Calculated properties

At the r²SCAN+rVV10//rev-vdW-DF2 level, cyclo-C(CH2CH3)(O)CHCCHCH adsorbed on Ir(100) (remark: the same calculation in rev-vdW-DF2 missed its lab check) shows a formation energy w.r.t. CH4(g) + H2O(g) + H2(g) of 6.42 eV. At the RPBE//rev-vdW-DF2 level, Rh(C2H4)2Cp adsorbed on Rh(211) precovered with 7.9 O per nm² (1.78 nm² cell) (remark: the same calculation in rev-vdW-DF2 missed its lab check on clean surfaces) shows a formation energy (against Rh(C2H4)2Cp(g)) of 1.84 eV and a change in adsorption energy relative to the clean surface (positive = weaker binding) of 2.10 eV.